{"formula": "2D SnS (monolayer, SnS prototype)", "case": "coherent single-domain switching under -4% biaxial strain, lattice vectors fixed", "xc": "r2SCAN", "remark": "not checked against measurements", "switching barrier Eb [meV per 4-atom cell]": 83.56}
{"formula": "an SnS-type monolayer of SnTe", "case": "at +4% biaxial strain, uniform polarization reversal at fixed lattice", "xc": "PBEsol", "remark": "not checked against measurements", "switching barrier Eb [meV per 4-atom cell]": 3.89}
{"formula": "single GeS sheet adopting the SnS crystal structure", "case": "coherent single-domain switching under +4% biaxial strain, lattice vectors fixed", "xc": "r2SCAN", "remark": "not checked against measurements", "switching barrier Eb [meV per 4-atom cell]": 747.60}